Calculated properties

Within HSE, Ba2Sr2AsSbI2 (P2/m) is found to have a mean distance from the I site to its 6 nearest neighbours of 3.706 Å.